Simulation summary

Formula, Space group, Case, Theory, Remark, Result
WMoSe4, -, "sheet, +2% biaxial strain in its plane", GFN1-xTB (tight binding), -, "energy relative to the unstrained cell 8.289 meV/atom; mean in-plane stress, positive in tension 2.017 N/m"
hexagonal close-packed Ru, -, (10-10) plane strained biaxially by +1.5%, PET-OMAD-S (machine-learned potential), -, "energy relative to the unstrained cell 11.98 meV/atom; mean in-plane stress, positive in tension 9.436 GPa"
wurtzite InSb, No. 186, (11-20) plane strained biaxially by -0.5%, MACE-MPA-0 (machine-learned potential), -, "energy relative to the unstrained cell 0.379 meV/atom; mean in-plane stress, positive in tension -0.335 GPa"
SiO2, No. 20, "biaxially strained by +2% in the (001) plane, cell otherwise fixed", CHGNet 0.3.0 (machine-learned potential), -, "energy relative to the unstrained cell 2.033 meV/atom; mean in-plane stress, positive in tension 1.023 GPa"
Cd2SSe, No. 115, "biaxially strained by +4.5% in the (001) plane, cell otherwise fixed", Stillinger-Weber (force field), -, "energy relative to the unstrained cell 41.30 meV/atom; mean in-plane stress, positive in tension 5.172 GPa"
ZrSnSi2O8, No. 71, (001) plane strained biaxially by -4.5%, CHGNet 0.3.0 (machine-learned potential), -, "energy relative to the unstrained cell 94.54 meV/atom; mean in-plane stress, positive in tension -35.34 GPa"
MnAl, No. 221, "+4.5% shear, axes [110] and [001]", PET-OMat-S (machine-learned potential), -, energy relative to the unstrained cell 9.396 meV/atom; shear stress 5.319 GPa
Zr2InC MAX phase, -, "biaxially strained by +3% in the (0001) plane, cell otherwise fixed", MACE-MPA-0 (machine-learned potential), -, "energy relative to the unstrained cell 29.02 meV/atom; mean in-plane stress, positive in tension 7.739 GPa"
CdHgTe2, No. 156, uniaxial [11-20] strain of +0.5%, Stillinger-Weber (force field), -, "energy relative to the unstrained cell 0.126 meV/atom; uniaxial stress, positive in tension 0.242 GPa"
In3Ga5Te3Se5, P3m1, -3% biaxial strain in the (0001) plane, PET-OMat-S+D3(BJ) (machine-learned potential), -, "energy relative to the unstrained cell 13.06 meV/atom; mean in-plane stress, positive in tension -2.562 GPa"
CdMn2ZnSe4, No. 6, (100) plane strained biaxially by -1.5%, MACE-MPA-0 (machine-learned potential), -, "energy relative to the unstrained cell 2.844 meV/atom; mean in-plane stress, positive in tension -1.149 GPa"
ReO3, No. 182, (0001) plane strained biaxially by -1.5%, MACE-MPA-0 (machine-learned potential), -, "energy relative to the unstrained cell 4.255 meV/atom; mean in-plane stress, positive in tension -3.805 GPa"
cubic RuTe2, -, (001) plane strained biaxially by +1%, r2SCAN, -, "energy relative to the unstrained cell 3.977 meV/atom; mean in-plane stress, positive in tension 2.804 GPa"
BaGa2H2, No. 164, "+3% strain along [0001], no Poisson relaxation", PET-MAD-S 1.6 (machine-learned potential), -, "energy relative to the unstrained cell 3.316 meV/atom; uniaxial stress, positive in tension 1.999 GPa"
Ag3Cu3In2, No. 25, uniaxial [100] strain of +1%, PET-OMat-S (machine-learned potential), doubtful: it relaxed to a cell whose proportions differ from the given one's by over 8%, "energy relative to the unstrained cell 0.289 meV/atom; uniaxial stress, positive in tension 0.468 GPa"
GeSi2O6, No. 21, (001) plane strained biaxially by -1%, PET-OMat-S (machine-learned potential), -, "energy relative to the unstrained cell 1.072 meV/atom; mean in-plane stress, positive in tension -1.137 GPa"